Calculated properties

GGA-PBEsol gives a (0001)-oriented surface of hcp gold (7.2 Å thick film) a mean distance to the nearest neighbour of 2.865 Å, a distance between the film's outermost nuclei of 4.795 Å and a shortest distance between two atoms of 2.865 Å.

LDA gives the (100) surface of Sr2Pt2Cd (space group Immm) (9.1 Å film) a work function of 3.28 eV.

PET-OMat-S (machine-learned potential) predicts that CsCl-type SiRu (space group Pm3̄m, #221) has a volume of 12.7 Å³ per atom.

r²SCAN+D3(BJ) predicts that Ga substituting for Ge in GeSiC2 (space group P-6m2) (1 in 9) has a calculated widest gap near the Fermi level of 1.611 eV and a calculated gap between filled and empty levels of 0.000 eV.

r²SCAN+rVV10 gives W₄S₄Se₃Te (space group Pm, #6) a formation energy of -0.72 eV per atom.

GGA-PBEsol predicts that a (100)-oriented surface of TiZr₂Hf₃N₆ (space group C2/m, #12) (14.2 Å thick film) has a mean distance to the nearest neighbour of 2.162 Å, a distance between the film's outermost nuclei of 12.54 Å and a shortest distance between two atoms of 2.037 Å.

RPBE predicts that a (100)-oriented surface of Ag₂KSbTe₄ (space group I4̄2m, #121) (18.3 Å thick film) (remark: doubtful: it includes the strain energy of another functional's geometry) has a surface energy of 0.05 J/m².

r²SCAN+rVV10 gives romarchite (stannous oxide) a lattice constant a of 3.800 Å, a lattice constant c of 4.753 Å, a density of 6.519 g/cm³, a mean distance to the nearest neighbour of 2.221 Å and a mean spacing of the layers of 4.753 Å. In the lab, SnO (P4/nmm) shows a = 3.802, c = 4.836 Å (litharge type (B10), 299 K) and a density of 6.45 g/cm³ (given as specific gravity).

GGA-PBE gives NbTaLi₂O₆ (space group R3, #146) a calculated widest gap near the Fermi level of 3.540 eV and a calculated gap between filled and empty levels of 3.540 eV.

LDA gives a (110)-oriented surface of AgTi₂ (space group I4/mmm, #139) (4.0 Å thick film) a density of states within about 0.2 eV of the Fermi level of 1.477 states/eV per atom.

HSE06@PBE predicts that beryllium bromide (space group Ibam, #72) has a calculated band gap of 6.52 eV.

r²SCAN+rVV10 gives a (100)-oriented surface of NiPtGe₂ (space group Pmn2₁, #31) (5.4 Å thick film) a work function of 4.70 eV.

GGA-PBE gives MnHf₂As₂ (space group Cm, #8) (remark: doubtful: it includes the strain energy of another functional's geometry) an energy of mixing from Mn3As2 and Hf3As2 in the C2/m structure of -83.59 meV/atom.

PBE+D3 gives a (100)-oriented surface of lautite (CuAsS) (space group Pnma, #62) (11.2 Å thick film) (remark: doubtful: it includes the strain energy of another functional's geometry) a surface energy of 0.74 J/m².

GGA-PBE gives Sc2AlN3 (space group P-3m1) a calculated widest gap near the Fermi level of 0.340 eV and a calculated gap between filled and empty levels of 0.340 eV.

GGA-PBEsol predicts that Ti₂Cu₂Rb₂P₃N (space group Fmm2, #42) has a volume of 22.2 Å³ per atom.

GGA-PBE gives In substituting for Sn in Au5Sn (space group R32) (1 in 4) (remark: doubtful) a substitution energy of -0.14 eV.

r²SCAN gives a neutral Si-on-C antisite defect (SiC) in Si₅C₃ (space group P4̄3m, #215) (periodic cell with 32 atoms) a mean outward shift of the defect site's first shell of neighbours of 0.305 Å and a largest shift of a host atom of 0.315 Å.

LDA predicts that Sc₃PO₇ (space group R3m, #160) has a volume of 12.7 Å³ per atom.

GGA-PBEsol gives a (100)-oriented surface of Ni₂FeMn (space group I4̄m2, #119) (7.0 Å thick film) (remark: not the ground state) a spin polarisation near the Fermi level of -43.74 % and a largest spin moment on one atom of 3.661 μB.

MACE-MPA-0 (machine-learned potential) predicts that a neutral Cd-on-Zn antisite defect (CdZn) in ordered Cd₀.₅Zn₀.₅Te (space group P3m1, #156) (pure-element reservoirs, 36-atom supercell) has a formation energy of -0.07 eV.

PET-OMat-S (machine-learned potential) gives a neutral O vacancy (VO) in zinc-blende ZnO (32-atom host supercell, Zn-rich regime) a formation energy of 0.82 eV.

GGA-PBEsol predicts that Al₄CuRu (space group P4/mmm, #123) (remark: without LO-TO splitting) has a highest zone-center phonon of 316 cm⁻¹.

GGA-PBE gives a neutral Si vacancy (VSi) (site 2 of 2) in ordered Ge₀.₂₅Si₀.₇₅O₂ (space group C2, #5) (periodic cell with 24 atoms) a calculated widest gap near the Fermi level of 2.778 eV and a calculated gap between filled and empty levels of 1.118 eV.

HSE06@PBE gives a neutral Se-on-Te antisite defect (SeTe) (site 2 of 3) in ordered CdSe₀.₄Te₀.₆ (space group Cm, #8) (periodic cell with 30 atoms) a calculated widest gap near the Fermi level of 1.216 eV and a calculated gap between filled and empty levels of 1.216 eV. Measurements on undoped CdSe0.4Te0.6 (alloy) find a band gap of 1.32 eV (minimum of gap versus composition).

GGA-PBEsol gives a neutral F vacancy (VF) in silver tetrafluoroaurate (space group I4/mcm, #140) (periodic cell with 24 atoms) a net spin moment of the cell of 1 μB and a largest spin moment on one atom of 0.427 μB.

PBE+D3(BJ) gives a neutral S vacancy (VS) (next to 3 Ta) in TaFeS₄ (space group P6̄m2, #187) (periodic cell with 24 atoms) a mean outward shift of the defect site's first shell of neighbours of 0.142 Å and a largest shift of a host atom of 0.289 Å.

PBE+D3(BJ) predicts that GaTlSeTe (space group R3m, #160) has a lattice constant a of 4.091 Å, a lattice constant c of 24.57 Å, a density of 6.726 g/cm³, a mean distance to the nearest neighbour of 2.664 Å and a mean spacing of the layers of 8.188 Å.

LDA gives a (110)-oriented surface of NaCl-type barium sulphide (4.4 Å thick film) an electron affinity of 1.76 eV. Measurements on BaS (cubic, Fm-3m) find an electron affinity of 0.84 eV (800 K).

MACE-MPA-0 (machine-learned potential) gives a neutral O vacancy (VO) (site 1 of 2) in niobium dioxide (space group I4₁/a, #88) (24-atom host supercell, O-rich regime) a formation energy of 5.17 eV.

LDA gives the (010) surface of PtNiSi2 (space group Pmc21) (17.2 Å film) a work function of 4.97 eV.

GGA-PBEsol gives NiTi₃O₆ (space group R3, #146) (remark: doubtful: it includes the strain energy of another functional's geometry) a formation energy of -2.57 eV per atom.